DFT results

| Formula | Space group | System | Functional | Remark | Surface energy per unit area [J m⁻²] |
|---|---|---|---|---|---|
| (110)-oriented Ba$_2$EuO$_6$Re surface | No. 225 | 11.9 Å slab | SevenNet-0 (machine-learned potential) | not the ground state | 0.7 |
| (010)-oriented Cs$_4$IrO$_4$ surface | No. 12 | 6.7 Å slab | LDA | doubtful: it includes the strain energy of another functional's geometry | 0.5 |
| (11$\bar{2}$0)-oriented AuBaInZn surface | No. 160 | 6.8 Å slab | LDA | doubtful: it includes the strain energy of another functional's geometry | 0.9 |
| HgZn2Te3 | Imm2 | (010) surface, 19.7 Å film | LDA | doubtful: it includes the strain energy of another functional's geometry | 0.4 |
| (11$\bar{2}$0)-oriented C$_4$Nb$_2$TiW surface | No. 160 | 4.6 Å slab | PBEsol | - | 3.4 |
| (110)-oriented Br$_2$CsF$_2$Rb surface | No. 107 | 11.8 Å slab | LDA | doubtful: it includes the strain energy of another functional's geometry | 0.2 |
| (110)-oriented rubidium fluorosilicate surface | No. 225 | 5.9 Å slab | CHGNet 0.3.0 (machine-learned potential) | - | 0.2 |
| (0001)-oriented Bi$_3$OSe$_3$ surface | No. 176 | 6.0 Å slab | HSE06 | doubtful: it includes the strain energy of another functional's geometry | 0.2 |
| (11$\bar{2}$0)-oriented CN$_2$NbTa$_2$ surface | No. 156 | 4.4 Å slab | HSE06 | doubtful: it includes the strain energy of another functional's geometry | 3.3 |
| (101)-oriented RuSc$_2$Zn$_2$ surface | No. 139 | 9.4 Å slab | r2SCAN+SOC | doubtful: it includes the strain energy of another functional's geometry | 1.8 |
| (100)-oriented Ag$_2$Al surface | No. 129 | 7.1 Å slab | r2SCAN | - | 1.0 |
| (101)-oriented AlLa$_5$Zn$_4$ surface | No. 123 | 10.9 Å slab | HSE12 | doubtful: it includes the strain energy of another functional's geometry | 1.1 |
| (001)-oriented Pd$_2$Te surface | No. 139 | 8.2 Å slab | rev-vdW-DF2 | doubtful: it includes the strain energy of another functional's geometry | 1.3 |
| (110)-oriented HfPd$_2$Ti$_3$ surface | No. 99 | 4.4 Å slab | SevenNet-l3i5 (machine-learned potential) | - | 1.2 |
| (11$\bar{2}$0)-oriented F$_6$MoZn surface | No. 148 | 7.8 Å slab | HSE12s | doubtful: it includes the strain energy of another functional's geometry | 0.7 |
| (110)-oriented Al$_5$Rh$_4$Ru surface | No. 123 | 6.3 Å slab | r2SCAN+SOC | doubtful: it includes the strain energy of another functional's geometry | 2.2 |
| (10$\bar{1}$1)-oriented Al$_6$AuGe$_4$La$_2$ surface | No. 166 | 3.7 Å slab | GAM | doubtful: it includes the strain energy of another functional's geometry | 0.7 |
| (110)-oriented Cu$_2$LaY surface | No. 225 | 9.9 Å slab | PBEsol | - | 1.0 |
| Ba2SrMg | P4/mmm | (110) surface, 9.2 Å film | PBEsol | - | 0.4 |
| (10$\bar{1}$1)-oriented Na$_2$P$_2$Th surface | No. 164 | 10.1 Å slab | PBEsol | - | 0.6 |
| (100)-oriented Ag$_3$Al$_4$Zn$_4$ surface | No. 2 | 14.1 Å slab | PET-OMAD-S (machine-learned potential) | - | 1.1 |
| (11$\bar{2}$0)-oriented CuNi$_5$ surface | No. 187 | 6.1 Å slab | HSE06 | doubtful: it includes the strain energy of another functional's geometry | 1.7 |
| (110)-oriented IrNb$_3$Pt$_2$ surface | No. 123 | 7.9 Å slab | HISS | doubtful: it includes the strain energy of another functional's geometry | 3.0 |
| (100)-oriented CdO$_3$Zn$_2$ surface | No. 36 | 10.1 Å slab | PBEsol+D3 | - | 1.5 |
| (110)-oriented AgMg$_2$Ni surface | No. 225 | 4.5 Å slab | EAM (force field) | - | 0.5 |
| (100)-oriented CuDySb$_2$ surface | No. 129 | 4.3 Å slab | PBEsol | - | 0.8 |
| LiLa2O3H | Immm | (010) surface, 5.6 Å film | PBEsol | - | 1.2 |
| (110)-oriented CaSr$_2$ surface | No. 139 | 8.7 Å slab | r2SCAN | - | 0.4 |
| (11$\bar{2}$0)-oriented Cd$_2$Mg$_2$S$_3$Te surface | No. 156 | 8.4 Å slab | PBEsol | - | 0.4 |
| (11$\bar{2}$0)-oriented Cu$_2$Sb$_3$ surface | No. 167 | 14.0 Å slab | PBEsol | - | 0.6 |
| (100)-oriented NbTa$_3$V surface | No. 12 | 19.8 Å slab | PBEsol | - | 2.8 |
| (100)-oriented NiPtTiZn surface | No. 119 | 7.6 Å slab | HSE06 | doubtful: it includes the strain energy of another functional's geometry | 2.2 |